With DFT-r2SCAN, we obtain for Ir3LaB2 in No. 191 a nearest-neighbour Ir–B distance of 2.23 Å and a shortest La–La distance of 3.10 Å.
Calculations on O-site Cl in M-terbium tantalate (8f site at (0.16, 0.29, 0.66)) with r2SCAN with HSE06 band edges (remark: further charges may be stable) yield a 0–0 transition energy for hole capture starting from charge state 0 of 4.25 eV, a Franck–Condon shift for hole capture at charge 0 of 1.02 eV, an average phonon energy for hole capture in charge state 0 of 65 meV, a lower-bound estimate of the Huang–Rhys parameter S for hole trapping in charge state 0 of 15.6, a classical hole capture barrier (q = 0) of 2.55 eV and an emission peak energy for radiative hole capture in charge state 0 of 3.23 eV.
Calculations on interstitial O in CuNb13O33 in C2/m with r2SCAN with HSE06 band edges (remark: further charges may be stable; By its imaginary polar vibration the perfect crystal would distort at 0 K, and these numbers are for the undistorted form) yield a number of unpaired electrons per defect of charge 0 of 0.00, a number of unpaired electrons per defect of charge -1 of 1 and a number of unpaired electrons per defect of charge -2 of 0.00.
With r2SCAN with HSE06 band edges, we obtain for O-site N in ZrCaNa2Si2O7F2 in No. 14 (Wyckoff position 4e (0.13, 0.65, 0.84), at the chemical potential limit most favorable to the defect) a defect formation enthalpy with the Fermi energy at midgap of 1.39 eV.
Calculations on O-site C adjacent to Hf-site Nb in monoclinic hafnia in No. 14 with DFT-r2SCAN (remark: C_O–Nb_Hf(+7) may not be converged) yield a metastable charge-state transition level (6+/7+) referenced to the VBM of 1.73 eV.
With r2SCAN with HSE06 band edges, we obtain for Ba on Rb's site in RbDyO2 in R-3m (remark: further charges may be stable) a number of unpaired electrons per defect of charge +1 of 0.00 and a number of unpaired electrons per defect of charge 0 of 1.
Calculations on a neutral Mo vacancy in 2H-molybdenum disulphide in No. 194 (in the molybdenum-rich limit) with r2SCAN+rVV10 yield an unrelaxed defect formation energy of 7.62 eV and a change in net magnetic moment of 0.0 μ_B.
With DFT-r2SCAN, we obtain for a (010) slab of Sn2Cr in No. 70 (Sn termination above Cr2Sn2) a scalar surface stress ½ Tr f (positive if tensile) of 1.0 N/m.
Calculations on Zr-site Sc adjacent to Zr-site Si in monoclinic zirconium dioxide in No. 14 with DFT-r2SCAN (remark: the host may rearrange around Sc_Zr–Si_Zr(+1)) yield a charge-state transition level (0/+) referenced to the VBM of -0.06 eV.
With DFT-HSE06, we obtain for a (11-2) slab of VTaO5 in No. 14 (2 O termination above half a layer of O and 2 V, from the bulk band edges) an electron affinity of 6.63 eV.
Calculations on Mg vacancy in MgHg2Se3 in Imm2 (in the growth that favours it most) with r2SCAN+rVV10 with HSE06 band edges (remark: further charges may be stable) yield a defect formation enthalpy with the Fermi energy at midgap of 1.52 eV.
With DFT-r2SCAN, we obtain for Co diffusing interstitially in disilicon dinitride oxide in No. 36 (orthorhombic, +1 charge state, unpaired electrons: 2) a migration energy along [0 0 1] of 0.29 eV and a diffusion barrier in the (1 0 0) plane (upper limit) of 2.96 eV.